Calculated properties

formula; space group; case; functional; result
Ru5Mo; Cmmm; -; r²SCAN; elastic Debye temperature 512.7 K
In2Ir; Fddd; -2.25% uniaxial strain along [100]; vdW-DF-cx; density of states within about 0.4 eV of the Fermi level 0.515 states/eV per atom